First-principles data

When a (0001)-oriented film of tantalum digermanide (around 11 angstroms thick, outermost germanium swapped out for silicon) is calculated with DFT (PBEsol), the density of electronic states g(E) within roughly 0.2 eV on either side of the Fermi level is 0.676 states/eV per atom.
We ran DFT-LDA on the (100) surface of TiSi (Cmmm) (10.9 Å film) (remark: doubtful) and found that its density of electronic states g(E) within roughly 0.2 eV on either side of the Fermi level is 0.648 states/eV per atom.
We ran DFT (PBE) on a (010)-oriented surface of Ti₅VC₆ (titanium vanadium carbide) (No. 12) (9.0 Å thick layer) and found that its density of electronic states g(E) within roughly 0.2 eV on either side of the Fermi level is 0.427 states/eV per atom.
We ran DFT (PBEsol) on the (110) surface of CoAgAl2 (P4/mmm) (4.0 Å film) and found that its density of electronic states g(E) within roughly 0.2 eV on either side of the Fermi level is 0.681 states/eV per atom and its maximum atom-resolved spin moment is 0.521 Bohr magnetons.
When a (112̄0)-oriented surface of ZrTi₂ intermetallic (No. 187) (11.7 Å thick layer) is calculated with r2SCAN+rVV10, the density of electronic states g(E) within roughly 0.2 eV on either side of the Fermi level is 1.404 states/eV per atom.
We ran WC on a (010)-oriented surface of oP10-iron tetraboride (10.5 Å thick layer) and found that its density of electronic states g(E) within roughly 0.2 eV on either side of the Fermi level is 0.306 states/eV per atom.
When MnP-type PdSi (Pnma) is calculated with PW91, the density of electronic states g(E) within roughly 0.2 eV on either side of the Fermi level is 0.239 states/eV per atom.
When a (010)-oriented surface of ZrTiSi₄ (zirconium titanium silicide) (No. 59) (3.6 Å thick layer) is calculated with DFT (PBEsol) (remark: doubtful), the density of electronic states g(E) within roughly 0.2 eV on either side of the Fermi level is 0.432 states/eV per atom.
We ran r2SCAN meta-GGA on a (001)-oriented surface of rutile vanadium dioxide (No. 136) (7.0 Å thick layer) (remark: doubtful) and found that its density of electronic states g(E) within roughly 0.2 eV on either side of the Fermi level is 0.263 states/eV per atom, its spin polarization near the Fermi level is 99.49 % and its maximum atom-resolved spin moment is 1.072 Bohr magnetons.
When a (101)-oriented surface of RbAu₄In₂ intermetallic (No. 140) (15.1 Å thick layer) is calculated with DFT (PBEsol), the density of electronic states g(E) within roughly 0.2 eV on either side of the Fermi level is 0.336 states/eV per atom.
When the (110) surface of beta1-NiZn (P4/mmm) (9.4 Å film) is calculated with PW91 (remark: doubtful), the density of electronic states g(E) within roughly 0.2 eV on either side of the Fermi level is 0.441 states/eV per atom.
We ran DFT (PBEsol) on the (110) surface of CoSi2 (P4/mmm) (7.6 Å film) and found that its density of electronic states g(E) within roughly 0.2 eV on either side of the Fermi level is 0.405 states/eV per atom and its maximum atom-resolved spin moment is 0.000 Bohr magnetons.
We ran DFT-LDA on the (101) surface of Ta2Co (I4/mcm) (9.7 Å film) and found that its density of electronic states g(E) within roughly 0.2 eV on either side of the Fermi level is 1.113 states/eV per atom.
When a nanosheet of TaMoS₄ (tantalum molybdenum sulfide) (No. 6) (1L nanosheet) is calculated with PBE+D3(BJ), the density of electronic states g(E) within roughly 0.2 eV on either side of the Fermi level is 0.470 states/eV per atom.
When corundum-type Ti2O3 (R-3c) is calculated with DFT (PBE) (remark: doubtful), the density of electronic states g(E) within roughly 0.2 eV on either side of the Fermi level is 0.394 states/eV per atom.
We ran LDA (VWN) on a (111)-oriented surface of La₃Ga intermetallic (No. 221) (14.3 Å thick layer) and found that its density of electronic states g(E) within roughly 0.2 eV on either side of the Fermi level is 1.317 states/eV per atom.
We ran DFT (PBEsol) on a (110)-oriented surface of MnNi₂Al intermetallic (No. 225) (4.0 Å thick layer) and found that its density of electronic states g(E) within roughly 0.2 eV on either side of the Fermi level is 0.689 states/eV per atom, its spin polarization near the Fermi level is -8.90 % and its maximum atom-resolved spin moment is 3.638 Bohr magnetons.
We ran DFT (PBEsol) on a (100)-oriented surface of HfZrTi₂N₄ (hafnium zirconium titanium nitride) (No. 139) (8.8 Å thick layer) and found that its density of electronic states g(E) within roughly 0.2 eV on either side of the Fermi level is 0.484 states/eV per atom.
When the (100) surface of NbNiAl2 (I-4m2) (3.8 Å film) is calculated with DFT (PBE) (remark: doubtful), the density of electronic states g(E) within roughly 0.2 eV on either side of the Fermi level is 0.625 states/eV per atom.
When a (100)-oriented surface of Cu₂As (copper arsenide) (No. 129) (7.5 Å thick layer) is calculated with DFT (PBEsol), the density of electronic states g(E) within roughly 0.2 eV on either side of the Fermi level is 0.510 states/eV per atom.
We ran DFT (PBE) on a (010)-oriented surface of Ti₂SiGe (No. 12) (3.7 Å thick layer) and found that its density of electronic states g(E) within roughly 0.2 eV on either side of the Fermi level is 1.580 states/eV per atom.
We ran rev-vdW-DF2 on the (010) surface of RuCuBC (Amm2) (3.5 Å film) and found that its density of electronic states g(E) within roughly 0.2 eV on either side of the Fermi level is 0.803 states/eV per atom.
When Ni3Sn4 (C2/m) is calculated with DFT (PBE), the density of electronic states g(E) within roughly 0.2 eV on either side of the Fermi level is 0.438 states/eV per atom.
We ran DFT (PBE) on a (111)-oriented surface of Sr₂CoH₆ (strontium cobalt hydride) (No. 225) (4.3 Å thick layer) and found that its density of electronic states g(E) within roughly 0.2 eV on either side of the Fermi level is 0.430 states/eV per atom.
We ran DFT (PBEsol) on a sheet of 1T-TiSe2 (P-3m1) (2 layers) and found that its density of electronic states g(E) within roughly 0.2 eV on either side of the Fermi level is 0.292 states/eV per atom.
We ran DFT (PBEsol) on a (110)-oriented surface of MoCrAl intermetallic (No. 107) (10.8 Å thick layer) (remark: doubtful) and found that its density of electronic states g(E) within roughly 0.2 eV on either side of the Fermi level is 0.862 states/eV per atom.
When a (001)-oriented surface of CaGe (calcium germanide) (No. 63) (15.7 Å thick layer) is calculated with DFT-LDA, the density of electronic states g(E) within roughly 0.2 eV on either side of the Fermi level is 0.239 states/eV per atom.
We ran DFT (PBEsol) on a (112̄0)-oriented surface of α-molybdenum diboride (No. 191) (7.6 Å thick layer) and found that its density of electronic states g(E) within roughly 0.2 eV on either side of the Fermi level is 0.637 states/eV per atom.
When the (100) surface of NaMnP (P4/nmm) (11.1 Å film) is calculated with DFT (PBE), the density of electronic states g(E) within roughly 0.2 eV on either side of the Fermi level is 0.560 states/eV per atom, the spin polarization near the Fermi level is -40.16 % and the maximum atom-resolved spin moment is 2.567 Bohr magnetons.
We ran DFT (PBE) on a (112̄0)-oriented surface of HfMoN₂ (hafnium molybdenum nitride) (No. 187) (7.4 Å thick layer) and found that its density of electronic states g(E) within roughly 0.2 eV on either side of the Fermi level is 0.560 states/eV per atom.
We ran DFT (PBEsol) on a (010)-oriented surface of TiW intermetallic (No. 65) (9.0 Å thick layer) and found that its density of electronic states g(E) within roughly 0.2 eV on either side of the Fermi level is 1.413 states/eV per atom.
We ran PBE+D2 on a (111)-oriented surface of potassium (No. 229) (21.4 Å thick layer) and found that its density of electronic states g(E) within roughly 0.2 eV on either side of the Fermi level is 0.868 states/eV per atom.